Calculations on Cd on a lattice site in diamond cubic Si (+1 charge state, S = 3/2, nearly tetrahedral (Td) symmetry) with DD-PBE0 on HSE06 geometries yield a net unpaired spin on all cadmium atoms combined of 0.32 electrons and a net unpaired spin on all silicon atoms combined of 2.68 electrons.